We ran PBEsol+D3 on a sheet of GaAlSeS [P3m1] (1 layer) (remark: doubtful) and found that its ionization potential is 5.59 eV.
When a (110) surface slab of V5Ti (~14 Å thick ({211} of the parent cubic lattice)) is calculated with LDA, the density of states within about 0.2 eV of the Fermi level is 1.496 states/eV per atom.
We ran OFR2 on a neutral Te interstitial in CdHg2ZnTe4 [P1] (32-atom cell) and found that its computed gap between filled and empty levels is 0.125 eV.
We ran HSE06 on the PtS2(001) surface [Fd-3m, No. 227] (film thickness 7.5 Å) and found that its computed smallest direct gap is 0.590 eV.
We ran HSE06 on a neutral C_i center in Rh2Mg2Si [P4/mbm, No. 127] (relative to the pure elements, supercell of 40 atoms) (remark: doubtful: it includes the strain energy of another functional's geometry) and found that its formation energy is 1.78 eV.
We ran PET-OMat-S (machine-learned potential) on AlCu2Ba [P63/mmc, No. 194] and found that its formation energy is -0.19 eV per atom.
When a neutral V_Te center (site 5 of 5) in Ti4HfTe10 [P-3m1, No. 164] (relative to the pure elements, supercell of 45 atoms) is calculated with HSE06+D3(BJ) (remark: doubtful: it includes the strain energy of another functional's geometry), the formation energy is 3.02 eV.
We ran PBEsol on a neutral V_Ca center in SnCaSr2Te4 [P2/m, No. 10] (32-site supercell) and found that its computed widest gap near the Fermi level is 1.721 eV and its computed gap between filled and empty levels is 0.000 eV.